Computed values

Calculations on hexagonal zinc telluride (P6<sub>3</sub>mc) with PET-MAD-S 1.6 (machine-learned potential) yield an enthalpy of formation of -0.59 eV/atom. As measured, ZnTe (zincblende, F-43m) has a formation enthalpy of -119.2 kJ/mol (298 K).